When the (112̄0) surface plane of nickeline (NiAs) (P6₃/mmc, hexagonal) (7.2-Å-thick slab) is calculated with vdW-DF-C09, the surface energy σ is 1.43 J m⁻².
We ran PBEsol on the (100) surface plane of WGeSi (P4/nmm, tetragonal) (8.1-Å-thick slab) and found that its surface energy σ is 2.53 J m⁻².
When the (001) surface of rutile TiO2 (P42/mnm) (7.4 Å film) is calculated with r2SCAN (remark: doubtful: it includes the strain energy of another functional's geometry), the surface energy σ is 1.94 J m⁻². As measured, TiO2 (rutile, P42/mnm) has a mean surface energy of 2.2 J/m² (calorimetry).
We ran PBEsol on the (110) surface of WMoSi4 (Cmme) (5.9 Å film) and found that its surface energy σ is 2.75 J m⁻².
We ran MACE-MPA-0 (machine-learned potential) on the (110) surface plane of Ni₂Ta (I4/mmm, tetragonal) (9.0-Å-thick slab) and found that its surface energy σ is 1.98 J m⁻².
We ran PBE on the (112̄0) surface plane of GaInNAs (P3m1, trigonal) (3.5-Å-thick slab) (remark: doubtful: it includes the strain energy of another functional's geometry) and found that its surface energy σ is -0.12 J m⁻².
We ran PBE on the (010) surface plane of BiSI (Pnma, orthorhombic) (6.2-Å-thick slab) and found that its surface energy σ is 0.31 J m⁻².
When the (110) surface plane of Heusler NiCo₂Ge (Fm3̄m, cubic) (4.0-Å-thick slab) is calculated with PBEsol, the surface energy σ is 1.95 J m⁻².